Simulation summary

[rev-vdW-DF2 with HSE06 band edges] YAl3N4 (Cm), interstitial Li, an ordered alloy, with the pure elements as reservoirs (remark: a lower state may be missing; not checked against measurements): formation energy (E_F = E_g/2) = 0.10 eV, stable charge state q at midgap E_F = 1 e
[HSE06] tetragonal BaTiO₃, K replacing Ti, with the pure elements as reservoirs (remark: the perfect host is probably unstable at 0 K; a hybrid suits this metal reservoir poorly; not checked against measurements): formation energy (E_F = E_g/2) = 8.83 eV, stable charge state q at midgap E_F = -3 e, charge-state -3 formation energy (E_F at the VB maximum) = 13.85 eV
[r2SCAN with HSE06 band edges] orthorhombic Ta₃N₅, Be replacing Ta, on the 8f site with 6 N neighbours at a mean 2.09 Å, with the pure elements as reservoirs (remark: not checked against measurements): formation energy (E_F = E_g/2) = 4.87 eV, stable charge state q at midgap E_F = 1 e
[rev-vdW-DF2 with HSE06 band edges] zinc-blende ZnS (F-43m), Hf on Zn's site, with the pure elements as reservoirs (remark: not checked against measurements): formation energy (E_F = E_g/2) = 0.22 eV, stable charge state q at midgap E_F = 2 e
[rev-vdW-DF2 with HSE06 band edges] monoclinic BiSbTe₃ (#10), B in an interstitial position, an ordered alloy, with the pure elements as reservoirs (remark: an unsure finite-size correction; a lower state may be missing; not checked against measurements): formation energy (E_F = E_g/2) = 2.26 eV, stable charge state q at midgap E_F = 1 e
[HSE06] tetragonal Zn₂SnO₄ (#91), Er replacing Sn, with the pure elements as reservoirs (remark: the guest's 4f shell is frozen; not checked against measurements): formation energy (E_F = E_g/2) = -2.65 eV, stable charge state q at midgap E_F = -1 e, charge-state +1 formation energy (E_F at the VB maximum) = -2.55 eV, charge-state -1 formation energy (E_F at the VB maximum) = -0.99 eV
[HSE06] normal spinel MgAl₂O₄, Be replacing Mg, with the pure elements as reservoirs (remark: not checked against measurements): formation energy (E_F = E_g/2) = 0.70 eV, stable charge state q at midgap E_F = 0.00 e, charge-state +2 formation energy (E_F at the VB maximum) = 0.04 eV, charge-state +1 formation energy (E_F at the VB maximum) = 0.33 eV, charge-state 0 formation energy (E_F at the VB maximum) = 0.70 eV
[r2SCAN+rVV10 with HSE06 band edges] MgZnSe2 (P-4m2), Pd on Mg's site, an ordered alloy, with the pure elements as reservoirs (remark: not checked against measurements): formation energy (E_F = E_g/2) = 3.82 eV, stable charge state q at midgap E_F = 0.00 e
[r2SCAN+rVV10 with HSE06 band edges] Ge4Se3S (P-1), interstitial Pd, an ordered alloy, with the pure elements as reservoirs (remark: a lower state may be missing; not checked against measurements): formation energy (E_F = E_g/2) = 0.27 eV, stable charge state q at midgap E_F = 0.00 e
[r2SCAN with HSE06 band edges] Aurivillius-phase SrBi₂Ta₂O₉ (#36), Si replacing Sr, with the pure elements as reservoirs (remark: not checked against measurements): formation energy (E_F = E_g/2) = 2.05 eV, stable charge state q at midgap E_F = 2 e
[r2SCAN with HSE06 band edges] tetragonal InAlP₂ (#115), Be replacing Al, with the pure elements as reservoirs (remark: not checked against measurements): formation energy (E_F = E_g/2) = 0.99 eV, stable charge state q at midgap E_F = -1 e
[r2SCAN+rVV10 with HSE06 band edges] Al2SbAs (P-4m2), Nb on Al's site, an ordered alloy, with the pure elements as reservoirs (remark: not checked against measurements): formation energy (E_F = E_g/2) = 2.06 eV, stable charge state q at midgap E_F = 0.00 e
[HSE06] zinc-blende GaP, Mn replacing Ga, with the pure elements as reservoirs (remark: a hybrid suits this metal reservoir poorly; not checked against measurements): formation energy (E_F = E_g/2) = -0.04 eV, stable charge state q at midgap E_F = -1 e, charge-state 0 formation energy (E_F at the VB maximum) = 0.72 eV, charge-state -1 formation energy (E_F at the VB maximum) = 1.09 eV
[rev-vdW-DF2 with HSE06 band edges] cubic Sc₂O₃, Ag in an interstitial position, with the pure elements as reservoirs (remark: a lower state may be missing; not checked against measurements): formation energy (E_F = E_g/2) = 4.45 eV, stable charge state q at midgap E_F = 1 e
[rev-vdW-DF2 with HSE06 band edges] MgZn7Se8 (F-43m), Li on Mg's site, an ordered alloy, with the pure elements as reservoirs (remark: not checked against measurements): formation energy (E_F = E_g/2) = 0.64 eV, stable charge state q at midgap E_F = -1 e
[r2SCAN+rVV10 with HSE06 band edges] galena (PbS), Pd replacing Pb, with the pure elements as reservoirs (remark: not checked against measurements): formation energy (E_F = E_g/2) = 1.70 eV, stable charge state q at midgap E_F = -2 e
[rev-vdW-DF2 with HSE06 band edges] cubic Ga₃AlP₄ (#215), Re replacing Ga, an ordered alloy, with the pure elements as reservoirs (remark: not checked against measurements): formation energy (E_F = E_g/2) = 2.76 eV, stable charge state q at midgap E_F = 0.00 e
[rev-vdW-DF2 with HSE06 band edges] rhombohedral Bi₂Te₃ (#166), Fe replacing Bi, with the pure elements as reservoirs (remark: not converged with the cell's size; not checked against measurements): formation energy (E_F = E_g/2) = 1.39 eV, stable charge state q at midgap E_F = 0.00 e
[HSE06] 2H-WS₂ (#194), K replacing W, with the pure elements as reservoirs (remark: not converged with the cell's size; a lower state may be missing; a hybrid suits this metal reservoir poorly; not checked against measurements): formation energy (E_F = E_g/2) = 7.30 eV, stable charge state q at midgap E_F = -2 e
[rev-vdW-DF2 with HSE06 band edges] paraguanajuatite (Bi₂Se₃), B in an interstitial position, with the pure elements as reservoirs (remark: a lower state may be missing; not checked against measurements): formation energy (E_F = E_g/2) = 0.98 eV, stable charge state q at midgap E_F = 3 e
[HSE06] rutile GeO₂, Sr replacing Ge, with the pure elements as reservoirs (remark: not checked against measurements): formation energy (E_F = E_g/2) = 4.13 eV, stable charge state q at midgap E_F = -2 e, charge-state 0 formation energy (E_F at the VB maximum) = 5.87 eV, charge-state -1 formation energy (E_F at the VB maximum) = 6.85 eV, charge-state -2 formation energy (E_F at the VB maximum) = 7.91 eV
[HSE06] ferroelectric LiNbO₃, Sc replacing Li, with the pure elements as reservoirs (remark: a hybrid suits this metal reservoir poorly; not checked against measurements): formation energy (E_F = E_g/2) = -5.08 eV, stable charge state q at midgap E_F = 2 e, charge-state +2 formation energy (E_F at the VB maximum) = -10.21 eV, charge-state +1 formation energy (E_F at the VB maximum) = -5.69 eV
[r2SCAN with HSE06 band edges] alpha-Ga₂O₃ (#167), Sr replacing Ga, with the pure elements as reservoirs (remark: not converged with the cell's size; not checked against measurements): formation energy (E_F = E_g/2) = 1.32 eV, stable charge state q at midgap E_F = -1 e
[rev-vdW-DF2 with HSE06 band edges] orthorhombic MgZnO₂ (#26), C in an interstitial position, an ordered alloy, with the pure elements as reservoirs (remark: a lower state may be missing; not checked against measurements): formation energy (E_F = E_g/2) = 3.36 eV, stable charge state q at midgap E_F = 2 e
[rev-vdW-DF2 with HSE06 band edges] HfZrO₄ (#2), Pt replacing Zr, an ordered alloy, with the pure elements as reservoirs (remark: not checked against measurements): formation energy (E_F = E_g/2) = 10.13 eV, stable charge state q at midgap E_F = 0.00 e
[rev-vdW-DF2 with HSE06 band edges] cubic Ga₇AlAs₈ (#216), Nb replacing Al, an ordered alloy, with the pure elements as reservoirs (remark: not checked against measurements): formation energy (E_F = E_g/2) = 2.47 eV, stable charge state q at midgap E_F = 0.00 e
[rev-vdW-DF2 with HSE06 band edges] Al8SbAs7 (F-43m), Si on As's site, an ordered alloy, on the 4b site with 4 Al neighbours at a mean 2.48 Å, with the pure elements as reservoirs (remark: not checked against measurements): formation energy (E_F = E_g/2) = 1.68 eV, stable charge state q at midgap E_F = -1 e
[r2SCAN with HSE06 band edges] zinc-blende ZnSe, Pt in an interstitial position, with the pure elements as reservoirs (remark: a lower state may be missing; not checked against measurements): formation energy (E_F = E_g/2) = 2.19 eV, stable charge state q at midgap E_F = 0.00 e
[rev-vdW-DF2 with HSE06 band edges] gamma-InSe (#160), Bi replacing Se, on the 3a site with 3 In neighbours at a mean 2.65 Å, with the pure elements as reservoirs (remark: not checked against measurements): formation energy (E_F = E_g/2) = 1.81 eV, stable charge state q at midgap E_F = -1 e
[HSE06] cubic Al₄Sb₃As (#215), Ar in an interstitial position, an ordered alloy, with the pure elements as reservoirs (remark: a lower state may be missing; not checked against measurements): formation energy (E_F = E_g/2) = 3.47 eV, stable charge state q at midgap E_F = 0.00 e, charge-state 0 formation energy (E_F at the VB maximum) = 3.47 eV
[rev-vdW-DF2 with HSE06 band edges] cubic In₃AlAs₄ (#215), Fe in an interstitial position, an ordered alloy, with the pure elements as reservoirs (remark: a lower state may be missing; not checked against measurements): formation energy (E_F = E_g/2) = 2.02 eV, stable charge state q at midgap E_F = 2 e
[r2SCAN with HSE06 band edges] rhombohedral LaAlO3 (R-3c), Rh on Al's site, with the pure elements as reservoirs (remark: not checked against measurements): formation energy (E_F = E_g/2) = 6.59 eV, stable charge state q at midgap E_F = 0.00 e